Simulation summary

transition-state theory on r2SCAN+rVV10 predicts that the reaction HfCp2Me2 → C12H15Hf* + H* (by C-H scission; HfCp2Me2 = bis(cyclopentadienyl)dimethylhafnium) at a full inhibitor layer of bis(dimethylamino)dimethylsilane (bound by SiMe2(NMe2)2 → SiC6H17N2* + ½ H2; 1.9 per nm²) on clean (0001) facet of Ru (1.57 nm² cell, gas at 10 Pa) (remark: not checked against measurements; an unconfirmed saddle; the inhibitors move aside, over an unknown barrier; with estimated vibrations) has an Arrhenius E_a of the reaction from the adsorbed state at 250 °C of 1.04 eV, a log10 of the first-order pre-exponential factor for reaction of the adsorbed species in s⁻¹ at 250 °C of 10.6, a log10 of the forward rate constant from the adsorbed state (s⁻¹) at 250 °C of 0.6, a log10(k_rev/s⁻¹) at 250 °C of 4.2 and a log10 of the reaction probability per surface collision at 250 °C of -11.7.
transition-state theory on optB88-vdW//r2SCAN+rVV10 gives the reaction [C2H3O2]* + Ru(chd)(CO)3 → [C2H3O2]Ru(chd)(CO)2* + CO (Ru(chd)(CO)3 = tricarbonyl(1,3-cyclohexadiene)ruthenium) at a full inhibitor layer of acetic acid (bound by AcOH → C2H3O2* + ½ H2; 6.7 per nm²), less one molecule per cell, on bare Cu(111) (1.48 nm² cell, gas at 10 Pa) (remark: not checked against measurements; an unconfirmed saddle; with estimated vibrations) an Arrhenius E_a of the reaction from the adsorbed state at 250 °C of 1.95 eV, a log10 of the forward rate constant from the adsorbed state (s⁻¹) at 250 °C of -6.3, a log10(k_rev/s⁻¹) at 250 °C of 9.4 and a log10 of the reaction probability per surface collision at 250 °C of -17.8.
transition-state theory on r2SCAN+rVV10 gives the reaction MoH2(C5H5)* + H2 → MoH3(C5H5)* + H* (with that H on an atom that held the fragment) on methylated amorphous SiO2 (a model of SiOCH), with 2.8 Si-CH3 and 1.4 OH per nm², carrying the product of O-H* + MoCp2H2 → O-MoH2(C5H5)* + CpH (1.45 nm² cell, gas at 10 Pa) (remark: not checked against measurements; one patch of a glass that a learned potential made; the product can fall back, so it assumes a further step that takes 1 s; the slab may have a lower form; with estimated vibrations) a log10 of the site-normalized net reaction rate in s⁻¹ at 150 °C, with competing channels neglected of -24.7, a log10 of the site-normalized net reaction rate in s⁻¹ at 250 °C, with competing channels neglected of -22.1, a log10 of the site-normalized net reaction rate in s⁻¹ at 350 °C, with competing channels neglected of -20.4 and a log10 of the site-normalized net reaction rate in s⁻¹ at 450 °C, with competing channels neglected of -19.2.
transition-state theory on rev-vdW-DF2//r2SCAN+rVV10 predicts that tris(dimethylamino)silane adsorbed on a full inhibitor layer of aniline (bound by aniline → C6H6N* + ½ H2; 2.7 per nm²), less one molecule per cell, on bare W(110) (1.48 nm² cell, gas at 10 Pa) (remark: not checked against measurements; with estimated vibrations) has a lg θ_eq for molecular adsorption at 250 °C, with no reactions considered of -6.2.
transition-state theory on HSE06-D3(BJ)//r2SCAN+rVV10 gives the reaction Ru(PhEt)(Et-chd) → Ru(PhEt)* + Et-chd (Ru(PhEt)(Et-chd) = (1-ethyl-1,4-cyclohexadiene)(ethylbenzene)ruthenium) on F/NH-terminated amorphous Si₃N₄ (4.3 F nm⁻², 4.3 NH nm⁻²) (1.16 nm² cell, gas at 10 Pa) (remark: r2SCAN+rVV10 missed its lab check on sticking probabilities; a higher saddle may lie on the way; a lower path may exist; an approximate top, which may be no true saddle; crowded by its periodic images; its edge-sharing tetrahedra may be unusually reactive; one patch of a glass that a learned potential made; the slab has a lower form) an Arrhenius E_a of the reaction from the adsorbed state at 250 °C of 2.05 eV and a log10 of the forward rate constant from the adsorbed state (s⁻¹) at 250 °C of -5.9.
optB88-vdW//r2SCAN+rVV10 gives the reaction [C6H5N]H* + Ru(EtCp)(NC4H4) → [C6H5N]Ru(NC4H4)* + EtCpH (Ru(EtCp)(NC4H4) = (ethylcyclopentadienyl)(pyrrolyl)ruthenium) at a full inhibitor layer of aniline (bound by aniline → C6H6N* + ½ H2; 4.5 per nm²), less one molecule per cell, on bare (100) face of TiN (1.78 nm² cell) (remark: not checked against measurements; from a constrained structure, not a true saddle) an apparent barrier (transition state vs. separated reactants) of 2.36 eV and a reaction barrier from the adsorbed state of 3.13 eV.
r2SCAN+rVV10 predicts that the reaction C7H5O2* + H* → PhCOOH at a full inhibitor layer of benzoic acid (bound by PhCOOH + OH* → C7H5O2* + H2O; 5.0 per nm²) on amorphous HfO2 with 6.7 OH per nm² (1.19 nm² cell) (remark: one patch of a glass that a learned potential made) has a Bader charge of the reacting H atom at the transition state of 0.67 e.
transition-state theory on optB88-vdW//r2SCAN+rVV10 predicts that the reaction MoH(MeCp)(CO)(NO)* + H2 → MoH2(CO)(NO)* + MeCpH on Si(100)-(2×1), with one H on each dimer atom, carrying the product of Mo(MeCp)(CO)2(NO) → Mo(MeCp)(CO)(NO)* + CO (1.18 nm² cell, gas at 10 Pa) (remark: not checked against measurements; other bonds change too) has an E_a for desorption of the gaseous product (Arrhenius, 250 °C) of 1.75 eV and a log10 of the desorption rate constant of the gaseous product in s⁻¹ at 250 °C of 1.2.